Calculated properties

r2SCAN predicts that HfTi6In (P-6m2) has a V/N of 18.4 Å³ per atom.

HSE06 gives MnPtS₄ (C2/m) (remark: doubtful: the gap is so narrow that the bands may be crossed or inverted) a calculated VBM–CBM gap of 0.12 eV.

r2SCAN predicts that Mg₂SSe₃Zn₂ (Cm) has a formation energy per atom of -1.19 eV/atom.

RPA@r²SCAN gives BaKP (F4̄3m) a formation energy per atom of -0.83 eV/atom.

r2SCAN predicts that AgAuCu₄ (C2/m) (2/2 superlattice) has a density of electronic states g(E) within roughly 0.4 eV on either side of the Fermi level of 0.272 states/eV per atom.

HSE12s+SOC predicts that HfTiInGa (P4mm) has a calculated VBM–CBM gap of 0.00 eV.

r²SCAN+rVV10 predicts that Al₂CoCuRu (P4mm) (1/1 superlattice) (remark: doubtful: it includes the strain energy of another functional's geometry) has a formation energy per atom of -0.32 eV/atom.

OFR2 predicts that GeSbTi₆ (Amm2) (1/1 superlattice) has a density of electronic states g(E) within roughly 0.4 eV on either side of the Fermi level of 0.984 states/eV per atom.